Simulation summary

[DFT-PBEsol] orthorhombic Ti2BN (space group Cmcm, no. 63), (100) facet, slab thickness = 6.2 Å: specific surface energy = 3.23 J/m²
[DFT-HSE06] SrSiV2O8 (space group P-3), (10-10) surface, 13.8 Å film: theoretical Eg^dir = 4.600 eV
[DFT-HSE06] tetragonal Ra2TeH2 (space group I4/mmm, no. 139): theoretical electronic band gap = 2.55 eV
[DFT-r2SCAN] rhombohedral CdGaSbSe (space group R3m, no. 160), Te substituting for Sb (Te_Sb), site fraction 1/13: theoretical largest energy gap near the Fermi level = 0.530 eV, theoretical HOMO-LUMO gap = 0.000 eV
[DFT-r2SCAN] Y8GeAs3Te3 (space group R-3m), neutral N interstitial, 30-atom cell, from the pure elements: E_form = -1.93 eV
[WC] LuVO4 (space group C2/c), Pd substituting for Lu, 1 in 4 (remark: doubtful: it includes the strain energy of another functional's geometry): ΔE_sub = 10.72 eV
[r2SCAN+D3(BJ)] 1T-TiS2 (space group P-3m1), Na substituting for Ti, 1 in 9: unit-cell parameter a = 3.444 angstrom, cell length c = 5.584 angstrom, average bond length at the dopant site (6 nearest neighbors) = 2.630 angstrom, change in average atomic volume = 0.328 %
[HSE12s] GdCu4In (space group F-43m), neutral Gd vacancy, 24-atom cell (remark: doubtful): largest single-site spin moment (m_max) = 6.936 Bohr magnetons
[DFT-r2SCAN] tetragonal CaRuBN (space group P4/nmm, no. 129): V/N = 12.9 Å3/atom
[MACE-MPA-0 (machine-learned potential)] perovskite YRuO3: heat of formation = -2.29 eV per atom
[HSEsol] hexagonal CdZn2S2Se (space group P63mc, no. 186), (10-10) facet, slab thickness = 10.3 Å: CBM depth below vacuum = 3.86 eV
[DFT-HSE06] trigonal NiAgBi2 (space group P-3m1, no. 164), (10-10) facet, slab thickness = 11.1 Å: work function = 4.14 eV
[DFT-PBEsol] HfZrAuAg (space group P4mm), neutral Au-on-Zr antisite, 32-atom cell, from the pure elements: E_form = 0.66 eV
[DFT-r2SCAN] tetragonal V3Mo2Ru (space group P4/mmm, no. 123), (110) facet, slab thickness = 4.3 Å: average nearest-neighbor distance ⟨dNN⟩ = 2.458 angstrom, distance between the top and bottom atomic planes of the slab = 2.002 angstrom, shortest interatomic contact = 2.418 angstrom
[DFT-r2SCAN] monoclinic Li3H3N2 (space group Pm, no. 6), neutral missing N atom (v_N) (4-fold site), 32-atom host supercell (remark: doubtful): theoretical largest energy gap near the Fermi level = 0.717 eV
[DFT-r2SCAN] FeCoNi4 (space group Pmm2), (110) surface, 8.0 Å film: work function = 4.97 eV